First-principles data

* solid Ti(C5H5)Cl3, molecular crystal, space group P21/m, 2 formula units per primitive cell: rev-vdW-DF2 (remark: this method missed its lab check on differences between like compounds; melting and decomposition are ignored; this method overstates metal-organics' vapor pressures, on average over tenfold; a very soft mode may overstate the entropy and pressure; this functional's sublimation energies depend on the pseudopotentials) log10 of the vapor pressure in Pa (25 °C) -0.5, log10 of the vapor pressure in Pa (50 °C) 0.7, log10 of the vapor pressure in Pa (100 °C) 2.5, log10 of the vapor pressure in Pa (150 °C) 3.8, sublimation temperature at a vapor pressure of 1 Torr 363 K
* solid Dy(iPr-guan)3, P-1 molecular crystal with 2 formula units in the primitive unit cell: r2SCAN-D4//rev-vdW-DF2 (remark: the same calculation in rev-vdW-DF2 missed its lab check on differences between like compounds; melting and decomposition are ignored; this method overstates metal-organics' vapor pressures, on average over tenfold) log10 of the vapor pressure in Pa (25 °C) -4.0, log10 of the vapor pressure in Pa (150 °C) 2.6, log10 of the vapor pressure in Pa (200 °C) 4.3, log10 of the vapor pressure in Pa (250 °C) 5.6, sublimation temperature at a vapor pressure of 1 Torr 410 K
* solid In2(C7H17N2O)2(Me)4 (C7H17N2O has SMILES CN(C)CC([O-])CN(C)C), molecular crystal, space group P-1, 1 formula unit per primitive cell, an ordered model of a disordered crystal: r2SCAN+rVV10//rev-vdW-DF2 (remark: the same calculation in rev-vdW-DF2 missed its lab check on differences between like compounds; melting and decomposition are ignored; a very soft mode may overstate the entropy and pressure) log10 of the vapor pressure in Pa (25 °C) -8.5, log10 of the vapor pressure in Pa (150 °C) -0.9, log10 of the vapor pressure in Pa (200 °C) 1.0, log10 of the vapor pressure in Pa (250 °C) 2.5, sublimation temperature at a vapor pressure of 1 Torr 510 K
* solid Os(C5H5)2, molecular crystal, space group Pnma, 4 formula units per primitive cell, hypothetical packing copied from the Ru analogue: rev-vdW-DF2 (remark: this method missed its lab check on differences between like compounds; melting and decomposition are ignored; this method overstates metal-organics' vapor pressures, on average over tenfold; this functional's sublimation energies depend on the pseudopotentials) log10 of the vapor pressure in Pa (25 °C) -0.9, log10 of the vapor pressure in Pa (50 °C) 0.3, log10 of the vapor pressure in Pa (100 °C) 2.2, log10 of the vapor pressure in Pa (150 °C) 3.6, sublimation temperature at a vapor pressure of 1 Torr 371 K
* solid Rh(C8H12)(C9H7) (C8H12 has SMILES CC1=C(C)C(C)=C1C, C9H7 has SMILES c1cc[c-]2cccc2c1), molecular crystal, space group P21, 2 formula units per primitive cell, hypothetical packing copied from the Co analogue: r2SCAN-D4//rev-vdW-DF2 (remark: the same calculation in rev-vdW-DF2 missed its lab check on differences between like compounds; melting and decomposition are ignored; this method overstates metal-organics' vapor pressures, on average over tenfold) log10 of the vapor pressure in Pa (25 °C) 0.8, log10 of the vapor pressure in Pa (75 °C) 3.0, log10 of the vapor pressure in Pa (125 °C) 4.7, sublimation temperature at a vapor pressure of 1 Torr 326 K
* solid Al(C7H13N2)(Me)2 (C7H13N2 has SMILES CN=C(C)C=C(C)[N-]C), molecular crystal, space group Pmmn, 2 formula units per primitive cell: r2SCAN+rVV10//rev-vdW-DF2 (remark: the same calculation in rev-vdW-DF2 missed its lab check on differences between like compounds; melting and decomposition are ignored) log10 of the vapor pressure in Pa (25 °C) -1.9, log10 of the vapor pressure in Pa (50 °C) -0.5, log10 of the vapor pressure in Pa (100 °C) 1.7, log10 of the vapor pressure in Pa (150 °C) 3.3, sublimation temperature at a vapor pressure of 1 Torr 386 K
* solid Ga2(C4H7O3)2(Me)4 (C4H7O3 has SMILES COC(=O)C(C)[O-]), molecular crystal, space group P21/c, 2 formula units per primitive cell: rev-vdW-DF2 (remark: this method missed its lab check on differences between like compounds; melting and decomposition are ignored; this method overstates metal-organics' vapor pressures, on average over tenfold; this functional's sublimation energies depend on the pseudopotentials) log10 of the vapor pressure in Pa (25 °C) -3.5, log10 of the vapor pressure in Pa (75 °C) -0.4, log10 of the vapor pressure in Pa (125 °C) 2.1, log10 of the vapor pressure in Pa (175 °C) 3.9, sublimation temperature at a vapor pressure of 1 Torr 400 K
* solid Mn2(CO)10, molecular crystal, space group C2/c, 2 formula units per primitive cell: PBE0-D4//rev-vdW-DF2 (remark: the same calculation in rev-vdW-DF2 missed its lab check on differences between like compounds; melting and decomposition are ignored; this method overstates metal-organics' vapor pressures, on average over tenfold) log10 of the vapor pressure in Pa (-50 °C) -3.0, log10 of the vapor pressure in Pa (0 °C) 0.6, log10 of the vapor pressure in Pa (25 °C) 2.0, log10 of the vapor pressure in Pa (50 °C) 3.1, sublimation temperature at a vapor pressure of 1 Torr 301 K
* bulk solid Ta4F20, molecular crystal in the C2/m structure, primitive cell of 1 formula unit: r2SCAN+rVV10//rev-vdW-DF2 (remark: the same calculation in rev-vdW-DF2 missed its lab check on differences between like compounds; melting and decomposition are ignored; a very soft mode may overstate the entropy and pressure) log10 of the vapor pressure in Pa (0 °C) -7.8, log10 of the vapor pressure in Pa (25 °C) -5.9, log10 of the vapor pressure in Pa (50 °C) -4.3, log10 of the vapor pressure in Pa (100 °C) -1.8, sublimation temperature at a vapor pressure of 1 Torr 479 K
* solid C3H6F5NOSi (SMILES C[N+]1(C)O[Si-]1(F)(F)C(F)(F)F), molecular solid crystallizing in Pnma with 4 formula units in the primitive cell: r2SCAN-D4//rev-vdW-DF2 (remark: the same calculation in rev-vdW-DF2 missed its lab check on differences between like compounds; melting and decomposition are ignored; the molecule's bonding changes as it leaves the crystal) log10 of the vapor pressure in Pa (-50 °C) -1.0, log10 of the vapor pressure in Pa (0 °C) 1.9, log10 of the vapor pressure in Pa (25 °C) 3.0, log10 of the vapor pressure in Pa (50 °C) 3.9, sublimation temperature at a vapor pressure of 1 Torr 278 K
* bulk solid GeBr4, molecular crystal, space group Pa-3, 8 formula units per primitive cell: rev-vdW-DF2 (remark: this method missed its lab check on differences between like compounds; melting and decomposition are ignored; this functional's sublimation energies depend on the pseudopotentials) log10 of the vapor pressure in Pa (-50 °C) -0.8, log10 of the vapor pressure in Pa (0 °C) 1.8, log10 of the vapor pressure in Pa (25 °C) 2.8, log10 of the vapor pressure in Pa (50 °C) 3.6, sublimation temperature at a vapor pressure of 1 Torr 281 K
* solid Ni(C7H14NS2)2 (C7H14NS2 has SMILES CCCCN(CC)C(=S)[S-]), P21/c molecular crystal with 2 formula units in the primitive unit cell: rev-vdW-DF2 (remark: this method missed its lab check on differences between like compounds; melting and decomposition are ignored; this method overstates metal-organics' vapor pressures, on average over tenfold; a very soft mode may overstate the entropy and pressure; this functional's sublimation energies depend on the pseudopotentials) log10 of the vapor pressure in Pa (25 °C) -12.3, log10 of the vapor pressure in Pa (200 °C) 0.0, log10 of the vapor pressure in Pa (250 °C) 2.0, log10 of the vapor pressure in Pa (300 °C) 3.6, sublimation temperature at a vapor pressure of 1 Torr 527 K
* bulk solid Mn(C5H5)(CO)3, P21/c molecular crystal with 4 formula units in the primitive unit cell: r2SCAN+rVV10//rev-vdW-DF2 (remark: the same calculation in rev-vdW-DF2 missed its lab check on differences between like compounds; melting and decomposition are ignored; a very soft mode may overstate the entropy and pressure) log10 of the vapor pressure in Pa (0 °C) -1.0, log10 of the vapor pressure in Pa (25 °C) 0.3, log10 of the vapor pressure in Pa (50 °C) 1.4, log10 of the vapor pressure in Pa (100 °C) 3.2, sublimation temperature at a vapor pressure of 1 Torr 341 K
* bulk solid Mn(CO)5Cl, molecular solid crystallizing in Pnma with 4 formula units in the primitive cell: r2SCAN-D4//rev-vdW-DF2 (remark: the same calculation in rev-vdW-DF2 missed its lab check on differences between like compounds; melting and decomposition are ignored; this method overstates metal-organics' vapor pressures, on average over tenfold) log10 of the vapor pressure in Pa (-25 °C) -1.6, log10 of the vapor pressure in Pa (25 °C) 1.3, log10 of the vapor pressure in Pa (75 °C) 3.3, sublimation temperature at a vapor pressure of 1 Torr 316 K